Simulation summary

With DFT-r2SCAN, we obtain for EuPtZn₂Ge (space group #107) a bulk modulus of 88 GPa.

Calculations on LiCrO₂ (space group #227) with DFT-r2SCAN yield a formation energy of -2.43 eV per atom.